{"formula": "Zn4LaMg8", "sg": "I4/mmm, no. 139", "case": "neutral Zn_La defect, supercell size: 52 atoms, reference: pure elements", "xc": "HSE06", "remark": "doubtful: it includes the strain energy of another functional's geometry", "formation energy [eV]": 2.8}
{"formula": "W3B", "sg": "Cmcm", "case": "neutral W vacancy (11-fold site), 24-atom cell, B-rich", "xc": "PET-OMAD-S (machine-learned potential)", "formation energy [eV]": 3.0}
{"formula": "Ge3Si5C6", "sg": "Cm, no. 8", "case": "neutral V_Ge defect (next to 3 C), supercell size: 42 atoms, reference: pure elements", "xc": "PBEsol", "formation energy [eV]": 2.3}
{"formula": "In2Al3BAs6", "sg": "Cm", "case": "neutral In vacancy (site 2 of 2), 36-atom cell, from the pure elements", "xc": "HSE06", "remark": "doubtful: it includes the strain energy of another functional's geometry", "formation energy [eV]": 3.5}